* cubic Br6CaCsRbZn (F-43m): PBEsol+U (remark: doubtful) directionally averaged hole effective mass (harmonic mean) 1.217 m₀
* orthorhombic AlNb2O8Sc (C222): mBJ (remark: doubtful) directionally averaged hole effective mass (harmonic mean) 3.468 m₀
* Sn2S3Se (Cm): PBE+D3(BJ) (remark: doubtful) directionally averaged hole effective mass (harmonic mean) 0.894 m₀
* triclinic Li8O16S3Se (P1): DFT-PBE (remark: doubtful) directionally averaged hole effective mass (harmonic mean) 7.888 m₀
* Ga3AlAsP2Sb (Pmm2): DFT-PBEsol (remark: doubtful) directionally averaged hole effective mass (harmonic mean) 0.300 m₀
* NbPO5 (P4/nmm): DFT-PBEsol (remark: doubtful) directionally averaged hole effective mass (harmonic mean) 1.975 m₀
* rhombohedral Al4As3BiO12 (R3m): DFT-PBE directionally averaged hole effective mass (harmonic mean) 1.465 m₀, formation energy referenced to the R3m phases of BiAlO3 and AsAlO3 11.73 meV/atom
* rhombohedral Al3In3O12Sc2 (R3): DFT-PBE directionally averaged hole effective mass (harmonic mean) 3.322 m₀
* KAuO2 (P21/c): WC directionally averaged hole effective mass (harmonic mean) 1.367 m₀
* orthorhombic AlInN2 (Pmc21): DFT (LDA) directionally averaged hole effective mass (harmonic mean) 0.534 m₀, highest zone-center phonon frequency of the computed cell 721.7 1/cm
* monoclinic Al2Ga2InSb5 (C2): PBE+D3(BJ) directionally averaged hole effective mass (harmonic mean) 0.090 m₀
* orthorhombic Al2As4Ga3Sb (Imm2): DFT-PBE directionally averaged hole effective mass (harmonic mean) 0.087 m₀, Voigt–Reuss–Hill shear modulus 37.33 GPa, Hill-averaged Young's modulus 92.52 GPa
* rhombohedral GeMgO6Ti2 (R3): DFT (LDA) directionally averaged hole effective mass (harmonic mean) 5.939 m₀, Voigt–Reuss–Hill shear modulus 53.04 GPa, Hill-averaged Young's modulus 143.7 GPa, highest zone-center phonon frequency of the computed cell 704.3 1/cm
* trigonal LiNaS2 (P3m1): revPBE directionally averaged hole effective mass (harmonic mean) 1.732 m₀
* rhombohedral F4InNa (R-3m): DFT-PBE (remark: doubtful) directionally averaged hole effective mass (harmonic mean) 4.978 m₀
* monoclinic Mg2N4SiSn (Pc): GLLB-SC directionally averaged hole effective mass (harmonic mean) 1.376 m₀
* orthorhombic AlN6Sc3Y2 (Pmmm): DFT-PBE (remark: doubtful: the gap is so narrow that the bands may be inverted) directionally averaged hole effective mass (harmonic mean) 0.341 m₀
* rhombohedral N8Si3Zr3 (R3): DFT-PBEsol directionally averaged hole effective mass (harmonic mean) 1.481 m₀, Voigt–Reuss–Hill shear modulus 72.26 GPa, Hill-averaged Young's modulus 188.3 GPa, C11 250.6 GPa, C12 118.5 GPa, C13 87.62 GPa
* Al5InP4As2 (Cm): DFT-PBE directionally averaged hole effective mass (harmonic mean) 0.274 m₀, formation energy referenced to the Cm phases of In3P2As and Al3P2As 18.51 meV/atom
* monoclinic Al3As3GaIn2P3 (Cm): PBEsol+D3(BJ) directionally averaged hole effective mass (harmonic mean) 0.209 m₀
* rhombohedral C2SiTi (R3m): WC directionally averaged hole effective mass (harmonic mean) 1.390 m₀
* monoclinic S8SiSn3 (C2): r²SCAN+rVV10 directionally averaged hole effective mass (harmonic mean) 1.057 m₀
* monoclinic BiSbTe3 (C2/m), 2D form, 1 ML: GLLB-SC (remark: doubtful) directionally averaged hole effective mass (harmonic mean) 0.280 m₀
* tetragonal HfO6Sr2Ti (I4/m): WC (remark: doubtful) directionally averaged hole effective mass (harmonic mean) 1.982 m₀